The calcium–vacancy complex (CaGa–VO) in monoclinic gallia (charge +3, spin 1, on the Ga site with 4 O at a mean 1.84 Å and the O site with 3 Ga at a mean 1.91 Å, about C1 symmetry, nucleus: Ca with 5 O at 2.09 to 2.50 Å, part of the defect, 2.37 Å from the atom with the most spin) was studied in PBEsol on HSE06 geometries, where its CQ(⁴³Ca) equals 2.47 MHz and its spin density integrated over the atom's Voronoi cell equals -0.007 electrons.
The fluorine–nitrogen complex (FO–NO) in disilicon dinitride oxide (space group Cmc21) (charge +1, spin 1/2, about Cs symmetry, nucleus: Si with 1 O at 1.62 Å and 3 N at 1.71 to 1.74 Å, 4.18 Å from the atom with the most spin, mean of 2 alike) was studied in PBEsol on HSE06 geometries (remark: the isotropic part lacks core polarization), where its isotropic part of the ²⁹Si hyperfine tensor equals -3.75 MHz and its b(²⁹Si) (A∥ = a + 2b) equals -0.56 MHz.
Within r2SCAN meta-GGA, Cl on C's site next to Ti on Si's site in 4H-SiC (space group P63mc) (in its lowest form at each charge) (remark: not checked against measurements) is found to have a trace of the relaxation volume tensor for q = +3, EF at the VBM of 14.9 Å³, a charge-state +3 relaxation volume, Fermi level pinned to the conduction band edge of 16.0 Å³, a formation energy shift per percent of tensile biaxial (001) strain, q = +3, at EF = EV of -624 meV/% and a strain derivative of the defect formation energy under uniaxial tension along [100], charge state +3, Fermi level at the VBM of -249 meV/%.
Within HSE06 on r2SCAN geometries, a Zn atom (bonded to 4 O; 3.96 Å from the defect) at an O vacancy (charge +2; the missing O was bonded to 1 In, 1 Ga and 1 Zn; nearest metals Zn at 2.5 Å, In at 2.8 Å, Ga at 2.9 Å, Ga at 3.2 Å and Zn at 3.3 Å) in amorphous In-Ga-Zn-O (In:Ga:Zn = 1:2:1) (remark: such values missed their lab check; a learned potential made the glass) is found to have a ⁶⁷Zn NMR quadrupolar coupling parameter C_Q of 27.7 MHz.